Simulation summary

VTa2NbC4 (P4/mmm) by SevenNet-l3i5 (machine-learned potential) → atomic volume 10.9 A^3/atom
trigonal RbKZn₂Sb₂ (P-3m1) by PBEsol → direction-averaged hole mass mh (harmonic mean) 0.086 m₀, Hill-averaged shear modulus GH 19.22 GPa, aggregate Young's modulus Y (VRH) 46.81 GPa, elastic stiffness c11 84.48 GPa, elastic stiffness c12 25.97 GPa
hexagonal FeGa₂Si (P6₃/mmc) by PET-OMat-S (machine-learned potential) → lowest zone-centre optic mode frequency (negative when imaginary) 90.14 1/cm
rhombohedral Ga₅PAsSb₃ (R3m), +0.8% biaxial strain in the (10-10) plane by r²SCAN0+SOC → atomic volume 25.7 A^3/atom
orthorhombic MoWO₆ (Cmm2) by HSE06 → atomic volume 13.9 A^3/atom
Si5CGe4 (I-4m2), at 12 GPa by r2SCAN → density of states within about 0.2 eV of the Fermi energy 0.040 states/eV per atom
rhombohedral BiInSe₃ (R3m), at 3 GPa by rVV10 → atomic volume 26.4 A^3/atom
Ti2PtPd (Cmmm) by PET-MAD-S 1.6 (machine-learned potential) → lowest zone-centre optic mode frequency (negative when imaginary) 103.1 1/cm